First-principles data

Calculations on the Zr-Au-In compound Zr₂Au₂In (space group #127) with PBEsol yield a density of states within about 0.2 eV of the Fermi level of 0.619 states/eV per atom.
With optB88-vdW, we obtain for PtNiGeSi (space group P21/m) (+6.75% shear strain between [001] and [010]) a density of states within about 0.2 eV of the Fermi level of 0.372 states/eV per atom.
Calculations on LaAuAl3 (space group I4mm) (at 1.5 GPa) with r²SCAN+rVV10 yield a density of states within about 0.2 eV of the Fermi level of 0.235 states/eV per atom.
With r2SCAN, we obtain for NbNBr (space group #31) (+1.5% uniaxial strain along [100], other dimensions held) a density of states within about 0.2 eV of the Fermi level of 0.423 states/eV per atom.
With LDA, we obtain for potassium manganese cobalt fluoride (K₂MnCoF₆) (space group #123) (+0.8% uniaxial strain along [100]) (remark: not the ground state) a density of states within about 0.2 eV of the Fermi level of 0.554 states/eV per atom, a spin polarisation near the Fermi level of -70.51 % and a largest spin moment on one atom of 4.413 μB.
Calculations on a two-dimensional crystal of InSbSe₃ with AM05 yield a density of states within about 0.2 eV of the Fermi level of 0.237 states/eV per atom.
Calculations on InGaNAs (space group Pmm2) (-3% biaxial strain in the (100) plane) with SCAN yield a density of states within about 0.2 eV of the Fermi level of 0.131 states/eV per atom.
Calculations on NiAsSe (space group #71) with PBEsol yield a density of states within about 0.2 eV of the Fermi level of 0.412 states/eV per atom.
With LDA, we obtain for molybdenum oxide (MoO₂) (space group #136) (on the lattice of HfO2) a density of states within about 0.2 eV of the Fermi level of 0.940 states/eV per atom.
Calculations on ordered Ta₀.₅Nb₀.₅P (space group #156) with PBE (remark: doubtful) yield a density of states within about 0.2 eV of the Fermi level of 0.418 states/eV per atom.
Calculations on WMoN2 (space group P3m1) (at 6 GPa) with r2SCAN yield a density of states within about 0.2 eV of the Fermi level of 0.305 states/eV per atom.
Calculations on hafnium tin sulfide (HfSnS₄) (space group #115) with WC (remark: doubtful) yield a density of states within about 0.2 eV of the Fermi level of 0.105 states/eV per atom.